Crystal & Symmetry & Method & Result & measured \\
\hline
Cd4MnSe5 & I-4 & r²SCAN+rVV10 & density 5.40 g/cm³; energy above competing phases 9 meV/atom; cohesive energy 2.99 eV/atom & - \\
TlAcSe2 & Amm2 & HSEsol & calculated least direct gap 1.27 eV; density 8.70 g/cm³; energy above competing phases 59 meV/atom & - \\
FeRhF6 & R-3 & r²SCAN & magnetic moment 0.62 μB/atom & - \\
GdTi3Ni3Sn4 & R3m & r²SCAN & shear modulus 52 GPa; Young's modulus 134 GPa & - \\
Er(OH)2Cl & P21/m & PBE & formation energy -2.11 eV/atom & - \\
LiAgF4 & P21/c & HSE06 & calculated least direct gap 3.40 eV & - \\
Y2NiAl4Si2 & I4/mmm & r²SCAN & volume 17.9 Å³/atom & - \\
AcNbO4 & Cmc21 & PBE0 & calculated band gap 5.15 eV & - \\
Mg2CoRh5B2 & P4/mbm & r²SCAN & calculated band gap 0.00 eV & - \\
AcSb2 & Cmce & r²SCAN+rVV10 & magnetic moment 0.00 μB/atom & - \\
ScCrVO7 & R3 & r²SCAN+U & volume 18.1 Å³/atom & - \\
KAl(SO4)2 (potassium aluminium sulfate) & P-3 & r²SCAN & density 2.78 g/cm³; cohesive energy 4.82 eV/atom & KAl(SO4)2 (P321): density = 2.75 g/cm³ \\